According to HSE06 ΔSCF on r2SCAN+rVV10 geometries, a surface Al atom (bonded to 5 O; 1.5 Å below the adsorbate-free surface's top heavy atom) beside intact adsorbed WF6 on bare α-Al2O3(0001) (coverage 0.73 per nm²) (remark: its lab check passed, but had no case like this; partly dissociated, with a bond stretched by over 18%; its calibration, in a metal, may not carry over; at best metastable, as a reacted form is lower; a bond of the surface opens) has an Al 2p3/2 core-level binding energy (CLBE, from the surface's pre-adsorption vacuum level, aligned to one measured peak) of 78.82 eV.